Calculated properties

According to revPBE, B1 CSi (remark: doubtful: it includes the strain energy of another functional's geometry) has an energy difference ΔE with respect to the zincblende phase of 747.9 meV/atom. According to BLYP, cubic BP (Fm-3m, No. 225) (remark: doubtful: it includes the strain energy of another functional's geometry) has an energy difference ΔE with respect to the zincblende phase of 1267 meV/atom. At the GGA-PBE level, hexagonal InP (P-6m2, No. 187) (remark: doubtful: it includes the strain energy of another functional's geometry) shows an energy difference ΔE with respect to the zincblende phase of 403.9 meV/atom. According to PET-MAD-S 1.6 (machine-learned potential), rock salt AlSb (Fm-3m, No. 225) has an energy difference ΔE with respect to the zincblende phase of 308.0 meV/atom. At the SevenNet-l3i5 (machine-learned potential) level, wurtzite OZn (P63mc, No. 186) shows an energy difference ΔE with respect to the zincblende phase of -5.66 meV/atom. According to PBE+D3(BJ), rock salt CdS (initially in the B1 phase) has an energy difference ΔE with respect to the zincblende phase of 48.03 meV/atom. According to DFT-LDA, rock salt GaP (remark: doubtful: it includes the strain energy of another functional's geometry) has an energy difference ΔE with respect to the zincblende phase of 347.9 meV/atom. At the PET-MAD-S 1.6 (machine-learned potential) level, hexagonal AlN (P-6m2, No. 187) shows an energy difference ΔE with respect to the zincblende phase of 742.9 meV/atom. According to GGA-PBEsol, rock salt AsGa (remark: doubtful) has an energy difference ΔE with respect to the zincblende phase of 247.4 meV/atom.